| Formula | Symmetry | System | Theory | Remark | Result |
|---|---|---|---|---|---|
| aqueous species Zr(H2PO4)(OH)(H2O)6²⁺ | - | dodecahedral, singlet, ligand bound by 1 phosphoryl O, protonated at phosphoryl O ×2; ligand, in any protonation state: phosphate | ωB97M-V/SMD//B3LYP-D4 with no outer waters | - | HOMO energy level (E_HOMO) -11.204 eV; energy of the lowest unoccupied molecular orbital (which may be diffuse) 0.336 eV; continuum solvation energy -1079.6 kJ mol⁻¹; total dipole moment (COM origin) 24.41 D |
| bare Ru(0001) against amorphous Si3N4 having 4.3 NH2 and 4.3 NH sites per nm² | - | initial uptake of tricarbonyl(2,3-dimethylbutadiene)ruthenium after the inhibitor bis(dimethylamino)dimethylsilane (100 Pa; a full layer wherever it stays), 10 Pa precursor partial pressure | transition-state theory on r2SCAN+rVV10 (no better than guessing on published processes) | this method missed its lab check on sticking probabilities; first steps on ideal surfaces, not a film's selectivity; one patch of a glass that a learned potential made; the slab has a lower form; this approach missed its lab check on selectivity; uptake on Ru(0001) may be too high | log10 of the uptake rate ratio of Ru(0001) to Si3N4 at 150 °C 1.3; log10 of the uptake rate ratio of Ru(0001) to Si3N4 at 250 °C 0.6; log10 of the uptake rate ratio of Ru(0001) to Si3N4 at 350 °C 0.1 |
| 2H-WS2 | - | interstitial silicon atom | r2SCAN+rVV10 | the spin is unsure; a lower state may be missing; this charge state isn't settled | Si local moment for q = +1 (PAW sphere) 0.11 μ_B |
| otherwise hydrogen-terminated germanium (001)-2×1 surface in which the first atom shares its dimer with one phosphorus atom | - | reaction Cl* + H* → HCl(g) (recombinative desorption) at neighbouring atoms of two dimers in one row (Ge-Cl and Ge-H), H-free P, 2.56 nm² cell | RPBE//r2SCAN+rVV10 | not checked against measurements | reaction energy to the separated products 1.54 eV; reaction energy, final state = products on the surface before desorption 1.54 eV; desorption energy of the gas-phase product 0.00 eV |
| alpha-SnO | P4/nmm | interstitial N | HSE06 + a hydrogenic model with r2SCAN's band mass | an unsure finite-size correction; a lower state may be missing; this method missed its lab check | (0/-1) CTL above the VBM 0.11 eV; (0/-1) CTL below the CBM 0.23 eV |
| bare cubic TaN(100), distorted | - | reaction MoF6 → MoF5* + F*, 1.54 nm² surface unit cell, gas-phase pressure of 10 Pa | transition-state theory on rev-vdW-DF2//r2SCAN+rVV10 | this method missed its lab check on sticking probabilities; a lower path may exist; a structure isn't fully relaxed; its electronic state is in doubt; the ideal slab's distortion is peculiar to this cell | Arrhenius activation energy for reaction from the adsorbed state (250 °C) 0.16 eV; log10 of the first-order rate constant for reaction of the adsorbed species, in s⁻¹, at 250 °C 11.4; decadic logarithm of the reverse reaction rate constant, k in s⁻¹, at 250 °C -11.3; log10 of the reactive sticking probability at 250 °C 0.0 |
| native-oxide model for ruthenium consisting of a disordered RuO2 layer on Ru(0001) with 3.8 OH per square nanometre | - | reaction [C6H5N]H* + Hf(NMe2)4 → [C6H5N]Hf(NMe2)3* + HNMe2 (Hf(NMe2)4 = tetrakis(dimethylamido)hafnium) at a full inhibitor layer of aniline (bound by aniline + OH* → C6H6N* + H2O; 3.8 per nm²), less one molecule per cell,, 1.57 nm² surface unit cell, gas-phase pressure of 10 Pa | transition-state theory on r2SCAN+rVV10 | not checked against measurements; its electronic state is in doubt; one patch of a glass that a learned potential made; with estimated vibrations | log10 of net reaction events per site per second at 150 °C, disregarding competing reactions -1.9; log10 of net reaction events per site per second at 250 °C, disregarding competing reactions -2.6; log10 of net reaction events per site per second at 350 °C, disregarding competing reactions -3.0 |
| the reaction Rh(CH3)F5* + H* → RhF5* + CH4* on Rh(111) | - | - | rev-vdW-DF2 | the saddle is only one stage's, and another may be higher; a much lower path may exist; DFT didn't follow the whole path | Rh-C separation at the saddle point for the dissociating bond 2.13 Å; C-H bond length in the transition state (forming bond) 1.59 Å; magnitude of the TS imaginary frequency with the slab atoms held fixed 829 cm⁻¹; q_Bader(ads) at the TS -1.22 e; change in forward activation energy on including zero-point energy 0.00 eV |
| AlN | - | pair made of substitutional carbon on the nitrogen site and substitutional silicon on the aluminum site, charge 0, atom: C with 1 Si at 1.78 Å and 3 Al at 1.93 to 1.95 Å, part of the defect | r2SCAN ΔSCF | such values missed their lab check | C 1s core-level shift with respect to C_N in the -1 charge state 1.26 eV; initial-state component of the C 1s XPS chemical shift, referenced to carbon substituting for nitrogen in the -1 charge state 1.19 eV; core-hole screening contribution to the C 1s binding-energy shift with respect to substitutional C_N with charge -1 0.07 eV |
| low-density non-crystalline InGaZnO4 (mass density 5.53 g/cm³) | - | O atom (neighbours Zn at 1.95 Å (which has 4 O), Zn at 1.95 Å (4 O), Zn at 2.02 Å (4 O), Zn at 2.04 Å (4 O); 3.45 Å from the defect) at an O vacancy (charge 0; the missing O was bonded to 1 In, 1 Ga and 1 Zn; nearest metals Zn at 1.4 Å, Ga at 1.7 Å, In at 1.9 Å, Zn at 2.8 Å and Zn at 3.4 Å), spectrum broadened by 1 eV, photon energies calibrated using the experimental ZnO peak | r2SCAN with half a core hole | such values missed their lab check; a learned potential made the glass | E_onset (O K-edge, σ = 0.25 Mb) 532.03 eV; O K-edge XAS centroid (528–548 eV) 538.88 eV; O K-edge XAS peak position (1st of 4 peaks) 534.3 eV; O K-edge absorption peak energy (2nd of 4 peaks) 536.5 eV; O K-edge absorption peak energy (3rd of 4 peaks) 539.0 eV; O K-edge NEXAFS peak position (4th of 4) 544.1 eV |
| EI fragmentation Fe(PF3)2 + e⁻ → [PF3]⁺ + Fe(PF3) + 2e⁻ (gas phase) | - | - | r2SCAN-D4//ωB97X-D3(BJ) | not checked against measurements; a ground state's spin is unsure | thermodynamic threshold (T = 0 K) 12.49 eV |
| gas-phase reaction AlI → Al + I | - | - | a collision-limit estimate on ωB97M-V//PBE0-D3(BJ) with Lindemann falloff | not checked against measurements | decadic logarithm of the maximum rate coefficient in s⁻¹ at 300 °C in 100 Pa of N2 -25.2 |